| Compound | Space group | Functional | Result | measured |
|---|---|---|---|---|
| Ba2H3Br | P-3m1, no. 164 | r²SCAN | D_calc 4.53 g/cm³; energy relative to competing phases -2 meV per atom; E_coh per atom 3.23 eV per atom | - |
| CuAlTeS | I212121, no. 24 | r²SCAN+rVV10 | D_calc 4.65 g/cm³; energy relative to competing phases 70 meV per atom; E_coh per atom 3.98 eV per atom | - |
| iron(II) titanate | Cc, no. 9 | r²SCAN+U | D_calc 4.79 g/cm³; energy relative to competing phases 25 meV per atom | FeTiO3 (rhombohedral, R-3): density = 4.72 g/cm³ (298 K) |
| chalcopyrite-type zinc silicon phosphide | - | r²SCAN | D_calc 3.41 g/cm³; energy relative to competing phases -156 meV per atom; E_coh per atom 3.63 eV per atom | density = 3.39 g/cm³ (X-ray) |
| Hf2TaSi2 | P4/mbm, no. 127 | r²SCAN | D_calc 11.54 g/cm³; energy relative to competing phases -27 meV per atom; E_coh per atom 6.84 eV per atom; electronic density of states at the Fermi level N(EF) 0.31 per eV per atom | - |
| ZrRhGa5 | P4/mmm, no. 123 | r²SCAN | D_calc 7.66 g/cm³; energy relative to competing phases -7 meV per atom; E_coh per atom 4.17 eV per atom; electronic density of states at the Fermi level N(EF) 0.31 per eV per atom | - |
| SmHO | F-43m, no. 216 | r²SCAN | D_calc 6.92 g/cm³; energy relative to competing phases -41 meV per atom | - |
| half-Heusler LiInSn | F-43m, no. 216 | r²SCAN | D_calc 5.28 g/cm³; energy relative to competing phases 36 meV per atom; E_coh per atom 2.68 eV per atom; electronic density of states at the Fermi level N(EF) 0.04 per eV per atom | - |
| calcium iron hydride | Fm-3m, no. 225 | r²SCAN+rVV10 | D_calc 2.81 g/cm³; energy relative to competing phases -158 meV per atom; E_coh per atom 3.22 eV per atom | - |
| LiCN | Pnma | r²SCAN | D_calc 1.05 g/cm³; energy relative to competing phases 308 meV per atom; E_coh per atom 4.99 eV per atom | density = 1.0755 g/cm³ (orthorhombic) |
| CsCu2Br3 | Cmcm | r²SCAN+rVV10 | D_calc 4.96 g/cm³; energy relative to competing phases 1 meV per atom; E_coh per atom 3.18 eV per atom | - |
| Ti4TaRe | P4/mmm, no. 123 | r²SCAN | D_calc 9.21 g/cm³; E_coh per atom 5.81 eV per atom; electronic density of states at the Fermi level N(EF) 0.99 per eV per atom | - |
| Ag3NbTe4 | P-43m, no. 215 | r²SCAN+rVV10 | D_calc 6.05 g/cm³; energy relative to competing phases 9 meV per atom; E_coh per atom 3.54 eV per atom | - |
| Sr3Ni4In4 | I-43m, no. 217 | r²SCAN | D_calc 6.41 g/cm³; energy relative to competing phases 43 meV per atom; E_coh per atom 3.39 eV per atom; electronic density of states at the Fermi level N(EF) 0.57 per eV per atom | - |
| paraelectric barium aluminate | - | r²SCAN | D_calc 4.07 g/cm³; energy relative to competing phases -20 meV per atom; E_coh per atom 6.26 eV per atom | BaAl2O4 (P63): density = 3.99 g/cm³ |
| Cs2ZrSe3 | Cmcm, no. 63 | r²SCAN+rVV10 | D_calc 4.47 g/cm³; energy relative to competing phases -83 meV per atom; E_coh per atom 4.25 eV per atom | - |
| CsAl3(Se2O5)3(SeO3)2 | P-62c, no. 190 | r²SCAN+rVV10 | D_calc 4.08 g/cm³; energy relative to competing phases -23 meV per atom; E_coh per atom 4.33 eV per atom | - |
| chromium diboride | R-3m, no. 166 | r²SCAN | D_calc 5.26 g/cm³; energy relative to competing phases 13 meV per atom; E_coh per atom 5.63 eV per atom; electronic density of states at the Fermi level N(EF) 0.33 per eV per atom | CrB2 (P6/mmm): density = 5.2 g/cm³ |
| LiFe2F6 | P42nm | r²SCAN+U | D_calc 3.82 g/cm³; energy relative to competing phases -6 meV per atom | - |
| Pd3Te4 | C2/m, no. 12 | optB86b-vdW | D_calc 8.42 g/cm³; energy relative to competing phases 6 meV per atom; electronic density of states at the Fermi level N(EF) 0.45 per eV per atom | - |
| Mg2HgZnS4 | I-42m, no. 121 | r²SCAN | D_calc 4.07 g/cm³; energy relative to competing phases 29 meV per atom; E_coh per atom 3.26 eV per atom | - |
| rhombohedral BiAlO3 | R3c, no. 161 | r²SCAN | D_calc 8.47 g/cm³; energy relative to competing phases 53 meV per atom; E_coh per atom 5.14 eV per atom | density = 8.201 g/cm³ (perovskite, from unit-cell volume) |
| CaMg | Pm-3m | r²SCAN | D_calc 1.71 g/cm³; energy relative to competing phases 18 meV per atom; E_coh per atom 1.98 eV per atom; electronic density of states at the Fermi level N(EF) 0.78 per eV per atom | - |
| ThCr2Si2-type ScCo2Si2 | - | r²SCAN | D_calc 5.43 g/cm³; energy relative to competing phases -58 meV per atom; E_coh per atom 5.28 eV per atom; electronic density of states at the Fermi level N(EF) 0.42 per eV per atom | - |